DFT results

Crystal	Space group	Functional	K0 [GPa]
ScVAu4	P4/mmm	PET-OMat-S (machine-learned potential)	117